DFT-HSE06 predicts that Pt₄Ni₄Ga in I4/mmm has a DOS within ~0.2 eV of EF of 0.340 states/eV per atom, a spin polarization near EF of -41.46 % and a maximum site-projected spin moment of 1.001 μB.
DFT-PBEsol predicts that the PtGaS (001) surface in P2₁ (8.4-Å-thick slab) (remark: doubtful) has a work function Φ of 4.98 eV.
mBEEF predicts that Sb substituting for Se (next to 3 Mg and 1 Zn) in Mg2CdZn2Se5 in Imm2 (10% Sb) (remark: doubtful: the moment doesn't fit the electron count, so bands are partly filled on this k-mesh) has a total magnetization of the cell of 0.778 μB and a maximum site-projected spin moment of 0.211 μB.
MVS gives Al₅GaP₄As₂ in Cm (remark: doubtful) a CBM effective mass of 0.33 m_e.
r2SCAN+rVV10 predicts that Cd substituting for Mg in SrMgAl₄ in P-3m1 (substitution level 1/9) (remark: doubtful) has a DOS within ~0.4 eV of EF of 0.467 states/eV per atom.
HISS gives the (100) surface of Li2EuGeS4 in I-42m (13.0 Å film) an IP of 6.54 eV.
DFT-PBEsol predicts that the (010) surface of Ba2SnGe in Amm2 (10.3 Å film) has a DOS within ~0.2 eV of EF of 0.792 states/eV per atom.
DFT-r2SCAN predicts that a (001)-oriented film of AuIn (approx. thickness 13 Å, Pd instead of the outermost In) has a work function Φ of 4.40 eV.